- AlBAs2 (C2/m): rev-vdW-DF2 mean distance from the As site to its first shell of neighbours 2.119 Å